KMnCl₃ (potassium manganese trichloride) (#221), biaxially strained by -2% in the (111) plane by r²SCAN+rVV10 → maximum spin magnetic moment on a single atom 4.439 μ_B, ΔE vs. the undeformed cell 4.268 meV/atom, average in-plane stress (tensile positive) -1.431 GPa [expt.: unstrained KMnCl3 (orthorhombic, Pnma): ordered moment 3.78 μB (for Mn, 1.4 K)]
C₄H₁₂Cl₂CuN₂₀ (#104) by LDA → maximum spin magnetic moment on a single atom 0.580 μ_B
Co₂NiSiO₄ (#42) by optB88-vdW → maximum spin magnetic moment on a single atom 2.254 μ_B
ZrRuFeSn (#216), in the ZrRuFeGe lattice by optPBE-vdW → maximum spin magnetic moment on a single atom 0.000 μ_B, Poisson's ratio (Hill) 0.300, polycrystalline longitudinal elastic wave velocity vl 6.507 km s⁻¹, speed of sound (shear waves, polycrystal) 3.479 km s⁻¹, elastic Debye temperature θD 471.4 K
Rh₅Co (#10), parallel spin alignment by GGA-PBEsol → maximum spin magnetic moment on a single atom 1.574 μ_B, density of states within about 0.4 eV of the Fermi energy 1.421 states/eV per atom, electron spin polarization in an energy window around EF 0.64 %
BiCrCl₆ (#5), parallel spin alignment by r²SCAN+rVV10 → maximum spin magnetic moment on a single atom 2.688 μ_B
C₄H₁₄Br₂CoN₂O₆ (#14), in the C₄H₁₄Cl₂CoN₂O₆ lattice by r²SCAN → maximum spin magnetic moment on a single atom 2.622 μ_B
Nd₂InNO₃ (#107) by mTASK → maximum spin magnetic moment on a single atom 2.979 μ_B